DFT results

## α-cristobalite SiO2(101) with 4.9 single silanols per nm², band of the O-H stretch of OH bonded to Si (2 modes per cell) at the reacting site before the step O-H* + SiMe2(NMe2)2 → O-SiMe2(NMe2)* + HNMe2, 1.6 nm² cell
PBEsol results
remark: not checked against measurements
I_IR per cell (E ⊥ surface): 2.9 km/mol

## Cl-terminated Si(001)-(2×1), band of the antisymmetric Si-Cl stretch of Cl bonded to Si (2 modes per cell) at the reacting site after the step SiCl2(g) + Cl* → SiCl3* (at a surface Ge atom next to Si), cell area 2.4 nm²
PBEsol results
remark: not checked against measurements; the product may have lower forms
I_IR per cell (E ⊥ surface): 23 km/mol